Computed values

Task: estimate the collision theory for hard spheres 5 Å across result for the gas-phase formation of WH(O)F3 and Al(CH3)2F from WOF4 and AlH(CH3)2 via ligand exchange (remark: not checked against measurements; no saddle was found, and the real rate may be far lower).
Answer: upper limit to log₁₀ k at 100 °C (high-pressure limit, k in cm³ molecule⁻¹ s⁻¹) -9.5, upper limit to log₁₀ k at 200 °C (high-pressure limit, k in cm³ molecule⁻¹ s⁻¹) -9.4, upper limit to log₁₀ k at 300 °C (high-pressure limit, k in cm³ molecule⁻¹ s⁻¹) -9.4 and upper limit to log₁₀ k at 400 °C (high-pressure limit, k in cm³ molecule⁻¹ s⁻¹) -9.4

Task: estimate the transition-state theory on optB88-vdW//r2SCAN+rVV10 result for the reaction CoCp(CO)2 → C7H4CoO2* + H* (by C-H scission; CoCp(CO)2 = dicarbonyl(cyclopentadienyl)cobalt) at a full inhibitor layer of (dimethylamino)trimethylsilane (bound by SiMe3(NMe2) → SiC5H14N* + ½ H2; 1.9 per nm²) on Ru(0001) (clean surface) (1.57 nm² cell, gas at 10 Pa) (remark: not checked against measurements; from a constrained structure, not a true saddle; the inhibitors move aside, over an unknown barrier; the rate leaves out the wait in a deeper state, so may be far too fast; the top may be a constrained point on the way into the layer; with estimated vibrations).
Answer: log10 of net reaction events per site per second at 150 °C, disregarding competing reactions -7.3, log10 of net reaction events per site per second at 250 °C, disregarding competing reactions -6.1 and log10 of net reaction events per site per second at 350 °C, disregarding competing reactions -5.3

Q: What does scalar-relativistic r2SCAN give for the rubidium–gold neutral-atom pair in isolation (lowest electronic state found)?
A: The energy of the second-lowest electron configuration found relative to the lowest at r = 0.35 Å is 0.77 eV, the energy of the second-lowest electron configuration found relative to the lowest at r = 0.45 Å is 0.61 eV, the energy of the second-lowest electron configuration found relative to the lowest at r = 0.5 Å is 0.15 eV, the energy of the second-lowest electron configuration found relative to the lowest at r = 0.6 Å is 0.35 eV, the energy of the second-lowest electron configuration found relative to the lowest at r = 0.7 Å is 0.27 eV and the energy of the second-lowest electron configuration found relative to the lowest at r = 0.8 Å is 0.38 eV.

Task: estimate the CCSD(T)//ωB97X-D3(BJ) result for the reaction of SiH3N(CH3)2 with HCl to form SiH3Cl and HN(CH3)2 in the gas phase.
Answer: H(products) − H(reactants) at 298 K -37.7 kJ/mol

Q: What does r2SCAN+rVV10 give for (Sr + F)-doped rutile TiO2 (16-f.u. cell, 1 Ti replaced with Sr, 2 O replaced with F) (lowest arrangement found, stress-free, space group P1) (remark: not checked against measurements; the rutile cell can't hold a distortion that may lower it)?
A: The O contribution to the valence band maximum is 0.97 and the normalised weight w_Ti at the conduction band edge is 0.97.

Q: What does ωB97X-D3(BJ) give for gaseous Si(NEt2)(OMe)2⁺ (singlet, cation of: (diethylamido)dimethoxosilicon)?
A: The R_Si–N is 1.636 angstrom, the silicon–oxygen distance (centre to ligand) is 1.570 angstrom, the θ_min(N–Si–O) is 118 °, the maximum N-Si-O angle is 125 ° and the θ_O-Si-O is 117 °.

Task: estimate the HSE06 ΔSCF on r2SCAN+rVV10 geometries result for an O atom (in C2HF3O2; bonded to C, and to Si of the surface) of reacted CF3COOH (inserted into a surface Si-Si bond) on silicon (100) surface in the 2×1 reconstruction with one hydrogen atom bonded to each dimer atom (coverage 0.85 per nm²) (remark: not checked against measurements; other products may be lower).
Answer: O 1s core-electron binding energy shift (ΔCEBE) relative to O bound to C in an isolated CF3COOH molecule -2.77 eV

Q: What does RPBE//r2SCAN+rVV10 give for the reaction Al(SCH3)* + 2 F* → AlF2(SCH3)(g) at the added Al atom (originally bonded to 5 F) on α-AlF3(01-12) with one added AlF3 unit (1.92 nm² cell) (remark: not checked against measurements)?
A: The energy to desorb the etch product is 1.65 eV.

Task: estimate the hybrid DFT (HSE06) result for a Hf atom (bonded to 7 O at 1.98 to 2.21 Å; 5.9 Å into the amorphous HfO2 from the interface) in a stack of HfO2 on InAs(001) (In-term.) (remark: one small model of the interface).
Answer: Hf IAO charge (ground state) 1.48 e

Task: estimate the optB88-vdW//r2SCAN+rVV10 result for bis(ethylcyclopentadienyl)ruthenium adsorbed on a full inhibitor layer of acetylacetone (enol) (bound by Hacac + OH* → C5H7O2* + H2O; 3.0 per nm²), less one molecule per cell, on hydroxylated (-111) surface of monoclinic ZrO2, with 4.5 bridging OH groups per nm² (1.33 nm² cell) (remark: not checked against measurements; the reference layer relaxed to a lower form).
Answer: non-dissociative adsorption energy (negative if bound) -1.13 eV

Task: estimate the optB86b-vdW result for MoS2 (4 layers, stacked AbA BcB AbA BaB) (sites lettered from the bottom, anions in capitals) (remark: not checked against measurements).
Answer: perpendicular separation of neighbouring atomic planes across the gap between layers 1 and 2 from the bottom 3.036 angstrom, perpendicular separation of neighbouring atomic planes across the gap between layers 2 and 3 from the bottom 3.035 angstrom and perpendicular separation of neighbouring atomic planes across the gap between layers 3 and 4 from the bottom 3.059 angstrom

Task: estimate the ωB97M-V//ωB97X-D3(BJ) result for the gas-phase dissociative ionization e⁻ + CuH(dmap) → CuH⁺ + dmap + 2 e⁻ (dmap: 1-dimethylamino-2-propoxo) (remark: not checked against measurements).
Answer: minimum energy thermochemically required for the reaction at 0 K 12.04 eV

Q: What does DFT (r2SCAN) give for an H atom (neighbours Ga at 1.69 Å (which has 3 O), Ga at 1.76 Å (3 O); nearest O at 2.67 and 2.78 Å) at an O vacancy holding two H (charge +2; as one H on metal and a hydroxyl; the missing O was bonded to 2 Ga and 1 Zn; nearest metals Ga at 1.8 Å, Ga at 1.9 Å, Zn at 2.3 Å, Zn at 2.7 Å and Zn at 3.6 Å) in amorphous Ga-Zn-O with Ga:Zn = 1:2 (remark: such values missed their lab check, which had only other elements; a learned potential made the glass)?
A: The ²H C_Q is 0.068 MHz and the η_Q is 0.36.

Q: What does r2SCAN ΔSCF give for an O atom (neighbours Ga at 1.85 Å (which has 4 O), Ga at 1.93 Å (4 O), Ga at 2.05 Å (5 O)) in amorphous In-Ga-Zn oxide (In:Ga:Zn = 1:3:2) (defect-free, quenched sample 2) (remark: not checked against measurements; a learned potential made the glass)?
A: The O 1s BE shift vs. mean O BE of the defect-free film is 0.42 eV.

Task: estimate the ωB97M-V/SMD//B3LYP-D4 result for Si-H bond oxidation by aqueous peracetic acid (Si cluster model SiH2(SiH3)-H) (3 further explicit waters, etchant at 1 mol/L, multistep oxidation) (remark: this method missed its lab check).
Answer: Gibbs free energy of association of the separated reactants into the reactant complex at 25 °C 24.6 kJ/mol, free energy of the Si–O bond-forming transition state TS1 relative to the isolated reactants at 25 °C 120.9 kJ/mol, ΔG(separated reactants → intermediate adduct) at 25 °C 101.6 kJ/mol, relative Gibbs energy of TS2 at 25 °C (forming H-O, breaking Si-H and O-O, transferring H, separated reactants = 0) 143.2 kJ/mol and ΔG of the product complex vs. separated reactants (25 °C) -391.8 kJ/mol

Q: What does DFT (r2SCAN) give for a Zn atom (bonded to 5 O at 2.02 to 2.25 Å) in amorphous In-Ga-Zn oxide (In:Ga:Zn = 10:1:1) (defect-free, quenched sample 3) (remark: such values missed their lab check; a learned potential made the glass)?
A: The C_Q (e²qQ/h) of ⁶⁷Zn is 13.1 MHz and the η_Q is 0.27.

Task: estimate the DFT (r2SCAN) result for an O atom (bonded to 1 Ga and 3 Zn; to 2 Ga and 2 Zn without the defect; 3.35 Å from the defect) at interstitial H (charge +1; as a hydroxyl; nearest metals Zn at 2.4 Å, Ga at 2.4 Å, Ga at 2.5 Å, Ga at 2.5 Å and Zn at 2.6 Å) in amorphous In-Ga-Zn oxide (In:Ga:Zn = 1:3:6) (remark: such values missed their lab check; a learned potential made the glass; includes a lasting rearrangement of the glass; the sign means little, as η is near 1).
Answer: C_Q(¹⁷O) 2.03 MHz and η_Q 0.97

Q: What does HISS give for an O vacancy with added 2 H near the interface of nitrided SiO2 on the polar faces of 4H-SiC (0.9 Å into the amorphous SiO2 from interface 1, the Si face, (0001), of 4H-SiC against nitrided SiO2) (remark: one site in one model; a metastable level in HSE06; the passivant doesn't stay bonded at the defect; the same calculation in HSE06 missed its lab check)?
A: The E(+4/+3) − E_V in terms of the 4H-SiC valence band edge is 0.09 eV.

Q: What does one-shot HSE06 on r2SCAN+rVV10 orbitals and geometries give for a β-Ga2O3 film (C2/m phase, (100) orientation, free-standing, 6 cation layers) (indexed on a 12.2 × 3.0 × 5.8 Å cell, 2×1 cell, with 1 H2O taken up on each face per 35 Å² cell) (remark: not checked against measurements; sensitive to the arrangement of H)?
A: The ionisation energy change ΔIE from the bare film (bulk band-edge reference, two-face average) is -0.78 eV.

Q: What does B2GP-PLYP-D3(BJ)//ωB97X-D3(BJ) give for the gas-phase dissociative ionization e⁻ + InMe2(OCH2CF3) → InMe2 + OCH2CF3⁺ (rearranged) + 2 e⁻ (remark: not checked against measurements)?
A: The minimum energy thermochemically required for the reaction at 0 K is 11.55 eV.

Q: What does RPBE//r2SCAN+rVV10 give for the etch step CCl4(g) → CCl3 (on 1 Ga and 1 O) + Cl (on 2 Zn) (CCl4 breaking its C-Cl bond) on bare amorphous InGaZnO4 (1.16 nm² cell) (remark: not checked against measurements; one patch of a glass that a learned potential made; the saddle may be that of another motion)?
A: The activation energy E_a, referenced to the adsorbed state is 0.27 eV, the transition-state energy relative to the separated reactants is 0.42 eV, the activation barrier in the reverse direction is 2.08 eV and the overall barrier (largest rise from any state to a later one) is 0.42 eV.

Q: What does DFT (r2SCAN) give for the point defect La_Al in InAl7N8 in Cm (an ordered alloy, on the 2a site with 4 N neighbours at a mean 1.91 Å)?
A: The unpaired electron count at charge +1 is 1, the unpaired electron count at charge 0 is 0.0 and the local magnetic moment on the La atom in charge state +1, within its PAW sphere is 0.06 Bohr magnetons.

Task: estimate the optB88-vdW//r2SCAN+rVV10 result for the reaction [C4H9S]* + Ru(tmm)(CO)3 → [C4H9S]Ru(tmm)(CO)2* + CO (Ru(tmm)(CO)3 = tricarbonyl(trimethylenemethane)ruthenium) at a full inhibitor layer of butanethiol (bound by BuSH + OH* → C4H9S* + H2O; 5.6 per nm²), less one molecule per cell, on native copper oxide modeled as Cu2O(100) with 5.6 bridging OH nm⁻² (1.43 nm² cell) (remark: not checked against measurements; from a constrained structure, not a true saddle).
Answer: transition-state energy relative to the separated reactants 3.68 eV and activation energy E_a referenced to the adsorbed state 4.42 eV

Task: estimate the r2SCAN+rVV10 result for adsorbed atomic Cl on (2×1) Ge(100) in which every dimer has one OH at one end and one H at the other, the OH ends all on the same side of the row (coverage 0.78 per nm²) (remark: a self-trapped state could be lower; the gap nearly closes, so it's sensitive to the cell and method).
Answer: sum of the net atomic Bader charges over the adsorbate -0.71 e, vacuum level shift upon adsorption 0.86 eV and absolute Hirshfeld spin moment of the adsorbate 0.03 Bohr magnetons

Task: estimate the PBE0-D3(BJ)//ωB97X-D3(BJ) result for the gas-phase reaction MoCl5 + cyclo[OSiH2OSiH2OSiH2OSiH2] → Mo(OSiH2OSiH2OSiH2OSiH2Cl)Cl4 (second reactant: a molecular model of a siloxane ring of four Si; surface modeled: silica) (remark: not checked against measurements).
Answer: H(products) − H(reactants) at 298 K -39.3 kJ/mol

Q: What does r2SCAN on HSE06 geometries give for F on N's site next to a vacancy of Ga in wurtzite GaN in P63mc (charge +2, spin 3/2, about Cs symmetry, nucleus: Ga with 4 N at 1.93 to 1.94 Å, 1.93 Å from the atom with the most spin) (remark: a state with opposed spins is lower; the ground state is unsure)?
A: The e²qQ/h for ⁶⁹Ga is 7.20 MHz and the Voronoi spin population of the atom is -0.006 electrons.

Q: What does hybrid DFT (HSE06) give for Pt on Al's site in GaAl7N8 in Cm (an ordered alloy, on the 2a site with 4 N neighbours at a mean 1.90 Å) (remark: spin-orbit coupling matters here, and is left out; less sure for a partly filled d or f shell; the host's gap may be too narrow)?
A: The (-/2-) level relative to the valence band maximum is 3.52 eV, the (-/2-) level's depth below the conduction band minimum is 1.71 eV, the (2-/3-) level relative to the valence band maximum is 4.24 eV and the (2-/3-) level's depth below the conduction band minimum is 0.99 eV.

Q: What does r2SCAN+rVV10 give for zinc blende GaN with Li on 12.5% of the cation sites and Nb on 12.5% of the cation sites (stress-free, one quasi-random Ga36Li6Nb6N48 cell)?
A: The average Bader charge of Ga is 1.64 e, the average Bader charge of Nb is 2.34 e, the average Bader charge of Li is 0.88 e and the average Bader charge of N is -1.63 e.

Task: estimate the HSE06 on r2SCAN+rVV10 geometries result for Pca21-phase Hf0.5Zr0.5O2 doped with 6.25% Y and 3.12% Ti (cation-site basis) and containing 1.56% compensating O vacancies (O-site basis) (stress-free, one quasi-random Zr15Hf14Y2TiO63 cell, lowest unconstrained path found for polarization reversal in 32 formula units) (remark: not checked against measurements).
Answer: ferroelectric switching barrier 24.9 meV per formula unit

Task: estimate the HSE06 on r2SCAN geometries result for a Ga atom (neighbours O at 1.87, 1.90, 1.91, 1.93 and 2.29 Å; nearest metal Ga at 3.10 Å; 3.94 Å from the defect) at an O vacancy (charge +2; the missing O was bonded to 1 In and 2 Ga; nearest metals In at 2.1 Å, Ga at 2.2 Å, Ga at 2.3 Å, Ga at 2.7 Å and Ga at 3.2 Å) in amorphous In-Ga-O with In:Ga = 1:1 (remark: such values missed their lab check; a learned potential made the glass; includes a lasting rearrangement of the glass).
Answer: ⁷¹Ga C_Q 26.1 MHz and η_Q 0.39

Task: estimate the DFT (r2SCAN) result for a free-standing (001) nanofilm (thickness 0.7 nm) of Ni2Si in Pnma (12 atomic layers, both faces Ni-terminated and cut 0.64 Å above the next Si layer).
Answer: density of states at the Fermi level 0.450 states/(eV atom)

Q: What does ωB97X-D3(BJ) give for the gas-phase formation of Nb(CH3O)4Cl and SiH2ClOCH3 from Nb(CH3O)5 and SiH2Cl2 via ligand exchange?
A: The S(products) − S(reactants) at 298 K and 1 bar is 4.4 J/(mol K) and the ΣZPE(products) − ΣZPE(reactants) is 3.3 kJ/mol.